DFT results

Crystal  Case  Functional  Remark  Band position (harmonic approximation) [1/cm]
clean (2 × 1) Si(001) surface  band of the Si-P stretch of PH2 bonded to Si (mixed with the motion of the slab's own bonds; one mode per cell) at the reacting site after the step PH3(g) → PH2* + H* (at the two atoms of one dimer (bare Si and bare Si)), cell area 2.4 nm²  DFT-PBEsol  the product may have lower forms  454
α-cristobalite SiO₂(101) with a single-silanol density of 4.9 nm⁻²  band of the Si-O stretch of OH bonded to Si (mixed with the bend of OH bonded to Si; motion of the slab's own bonds; the lower in wavenumber of 2 such; one mode per cell) at the reacting site after the step Hf-O-H* + ZrCl4 → Hf-O-ZrCl3* + HCl (earlier: HfCl4 binds at O-H and loses Cl as HCl, then H2O replaces the grafted group's Cl with OH, releasing HCl (three times)), cell area 1.6 nm²  r²SCAN+rVV10  such values missed their lab check in r2SCAN+rVV10; the product may have lower forms  913